Computed values

When tetragonal Al₄CuRu (I422) (+0.5% axial strain in the [110] direction) is calculated with SevenNet-l3i5 (machine-learned potential), the volume per atom is 15.6 Å^3/atom.
When Cs4SnS4 (P-43m) is calculated with PBEsol, the volume per atom is 36.9 Å^3/atom.
We ran revTPSS on orthorhombic O₂SeSnTi (Pmm2) and found that its volume per atom is 17.2 Å^3/atom.
When Hg2ZnS3 (I-4m2) is calculated with Stillinger-Weber (force field), the volume per atom is 23.2 Å^3/atom.
When monoclinic Au₇Cu₃ (C2) ((100) in-plane biaxial strain of +3%) is calculated with SevenNet-l3i5 (machine-learned potential), the volume per atom is 16.8 Å^3/atom.
When trigonal GaN₂Sb (P3m1) (0.5 GPa) is calculated with PET-OMat-S (machine-learned potential), the volume per atom is 16.8 Å^3/atom.
When tetragonal AlN₂Sc (P4/mmm) is calculated with rVV10, the volume per atom is 10.3 Å^3/atom.
When Hf2TiSe6 (P-3m1) (+0.8% biaxial strain in the (11-20) plane) is calculated with PBE+D3(BJ), the volume per atom is 23.3 Å^3/atom.